Q: What does DFT (PBEsol) give for InAlN2 (space group R-3m) (+2% biaxial strain in the (0001) plane)?
A: The c33 is 424.9 GPa, the c44 is 115.5 GPa, the total energy per atom referenced to zero strain is 12.40 meV/atom, the average of the two in-plane principal stresses (tension taken as positive) is 9.291 GPa, the Poisson's ratio (Voigt–Reuss–Hill average) is 0.239 and the speed of sound (longitudinal, polycrystalline) is 7.243 km s⁻¹.